First-principles data

According to r2SCAN, Ba2Ca3Au2 (space group C2/m) has a formation enthalpy of -0.51 eV atom⁻¹.
At the r2SCAN level, VNaSe2F2 (space group #4) shows a minimum V–F interatomic distance of 1.81 Å, a minimum Na–F interatomic distance of 2.26 Å and a minimum V–Se interatomic distance of 2.47 Å.
At the r2SCAN level, Zn3CaCs2F12 (space group #166) shows a number of 5p electrons per cesium atom in filled states of 6.0, a Cs 5p-band center vs. E_F (occupied states) of -5.12 eV, a number of 3d electrons per zinc atom in filled states of 9.7, a Zn 3d-band center vs. E_F (occupied states) of -4.30 eV, a number of 2p electrons per fluorine atom in filled states of 5.7 and a F 2p-band center vs. E_F (occupied states) of -2.19 eV.
According to HSE06, NaPb2SbBr8 (space group P2/m) has a calculated lowest direct bandgap of 3.03 eV, a calculated E_g^SOC of 2.16 eV and a calculated lowest direct bandgap including spin-orbit interaction of 2.66 eV.